Calculated properties

Within vdW-DF-C09, a Sc-for-Ga substitution (site 2 of 2) in gamma-GaSe (space group R3m) (site fraction 1/14) (remark: doubtful: it includes the strain energy of another functional's geometry) is found to have a substitution energy of -1.0 eV.

An Ag-for-Cu substitution in Ga$_2$CuAuO$_4$ (space group P$\bar{6}$m2) (site fraction 1/4) was studied in HSE, where its substitution energy equals 0.8 eV.

Zr substituting for Ti (5-fold site) in HfTi2GeO8 (space group Cm) (1 in 6) was studied in r2SCAN-L (remark: doubtful: it includes the strain energy of another functional's geometry), where its substitution energy equals -0.9 eV.

Within vdW-DF2, AlPtY (space group Pnma) (remark: doubtful: it includes the strain energy of another functional's geometry) is found to have an E$_{form}$ of -1.2 eV per atom.

AlGa$_3$InSb$_5$ (space group P1) was studied in LDA, where its calculated E$_{LUMO}$ − E$_{HOMO}$ equals 0.022 eV.

Within GAM, a neutral Fe vacancy (site 2 of 3) in Fe5Co6Si (space group Immm) (24-atom cell, from the pure elements) (remark: doubtful: it includes the strain energy of another functional's geometry) is found to have an energy of formation of 3.1 eV.

CuRhMg$_5$ (space group C2/m) was studied in r²SCAN, where its calculated energy gap equals 0.0 eV.

HgZn$_4$SeTe$_4$ (space group P1) was studied in MS1, where its calculated energy gap equals 0.9 eV.

Within r2SCAN+rVV10, Sn substituting for In in Pd2InS3 (space group P-3m1) (1 in 6) is found to have a density of states N(E) averaged over approximately E$_F$ ± 0.4 eV of 0.419 states/eV per atom.

Within PBEsol+DMFT, TiMnCo2 (space group P4/mmm) is found to have a largest persistent d-electron local moment in the paramagnet of 3.421 μ_B and a largest equal-time local magnetic moment of any d shell of 3.603 μ_B.

Within r2SCAN+SOC, Ag substituting for Nb in Nb2C (space group P-3m1) (1 in 18) is found to have a density of states N(E) averaged over approximately E$_F$ ± 0.4 eV of 0.391 states/eV per atom.

Sc2InN3 (space group P4/nmm) was studied in HSE, where its calculated maximum bandgap in the neighbourhood of the Fermi energy equals 1.260 eV and its calculated E$_{LUMO}$ − E$_{HOMO}$ equals 1.260 eV.

The (100) surface of Nb4Mo (space group I4/m) (10.9 Å film) was studied in HISS, where its density of states N(E) averaged over approximately E$_F$ ± 0.2 eV equals 0.818 states/eV per atom.

A Hg-for-Ga substitution (site 3 of 3) in Ga$_6$Cu$_6$Y (space group C2/m) (site fraction 1/12) was studied in r2SCAN+SOC, where its density of states N(E) averaged over approximately E$_F$ ± 0.4 eV equals 0.249 states/eV per atom.

Within GGA-PBEsol, the (11-20) surface of Hf2AsP (space group R3m) (7.3 Å film) is found to have a density of states N(E) averaged over approximately E$_F$ ± 0.2 eV of 0.419 states/eV per atom.

Within SCAN+rVV10, WUC$_2$(001) (space group Pnma) (16.5 Å thick layer) is found to have a density of states N(E) averaged over approximately E$_F$ ± 0.2 eV of 0.975 states/eV per atom.

Within GGA-PBEsol, a neutral Zr interstitial in Zr6Al2P (space group P-62m) (27-atom cell) is found to have a density of states N(E) averaged over approximately E$_F$ ± 0.4 eV of 0.896 states/eV per atom.

Within r²SCAN, Rh$_3$Cr(100) (space group I4/mmm) (7.5 Å thick layer) is found to have a calculated energy gap of 0.0 eV.

Within MACE-MPA-0+D3(BJ) (machine-learned potential), BiInTe (space group Pnma) (remark: doubtful: it relaxed to a cell whose proportions differ from the given one's by over 8%) is found to have a Voigt–Reuss–Hill shear modulus of 12.37 GPa, a Young's modulus (Voigt–Reuss–Hill average) of 31.55 GPa and a VRH Poisson's ratio of 0.275.

TiBaO$_3$(001) (space group P2$_1$/m) (6.3 Å thick layer) was studied in vdW-DF2 (remark: doubtful: it includes the strain energy of another functional's geometry), where its surface formation energy equals 0.4 J/m^2.

Within r2SCAN+rVV10+SOC, neutral Li in an interstitial position in Zn$_2$Cd$_3$S$_3$Se$_2$ (space group Imm2) (30-atom simulation cell, with respect to the elemental phases) (remark: doubtful: it includes the strain energy of another functional's geometry) is found to have an energy of formation of 0.1 eV.

Within GGA-PBEsol, AlZr$_2$Sc (space group P4/mmm) is found to have a density of states N(E) averaged over approximately E$_F$ ± 0.4 eV of 0.938 states/eV per atom.

The (100) surface of Ag7Cu2 (space group C2/m) (17.3 Å film) was studied in HSE12s, where its calculated energy gap equals 0.0 eV.

Within r2SCAN+D3(BJ), a Tl-for-Cd substitution (site 3 of 5) in ZnCd$_5$S$_5$Te (space group P3m1) (site fraction 1/20) (remark: doubtful: the moment doesn't fit the electron count, so bands are partly filled on this k-mesh) is found to have a total spin magnetic moment of the cell of 0.778 μ_B and a maximum local spin moment of 0.168 μ_B.

Neutral C in an interstitial position in Pd$_3$Pt$_{12}$Ru (space group P4/mmm) (32-atom simulation cell, with respect to the elemental phases) was studied in GGA-PBEsol (remark: doubtful), where its energy of formation equals 1.8 eV.

Within AM05, AgCu15Al4 (space group P4/mmm) is found to have a density of states N(E) averaged over approximately E$_F$ ± 0.4 eV of 0.311 states/eV per atom.

Within HSE, Zr2CuS4 (space group I41/amd) is found to have a density of states N(E) averaged over approximately E$_F$ ± 0.4 eV of 0.321 states/eV per atom.

ZnAgCuBr$_4$ (space group P222) was studied in HLE17, where its electron effective mass m* equals 0.38 m_e.

An Al-for-Ta substitution in TaS$_2$ (space group R$\bar{3}$m) (site fraction 1/8) was studied in PET-MAD-S 1.6 (machine-learned potential) (remark: doubtful: it includes the strain energy of another functional's geometry), where its substitution energy equals 0.5 eV.

Ag$_4$LaMg$_8$ (space group I4/mmm) was studied in r2SCAN+rVV10, where its E$_{form}$ equals -0.2 eV per atom.

Within HSE12s, W$_2$Ta$_3$ (space group I4/mmm) is found to have a density of states N(E) averaged over approximately E$_F$ ± 0.4 eV of 0.793 states/eV per atom.

A thin film exposing the (001) face of Al$_3$Fe$_4$ (approximately 10 Å thick, {100} in cubic notation, with indium replacing the outermost aluminum) was studied in LDA, where its density of states N(E) averaged over approximately E$_F$ ± 0.2 eV equals 0.946 states/eV per atom, its spin polarization around the Fermi energy equals -12.35 % and its maximum local spin moment equals 2.143 μ_B.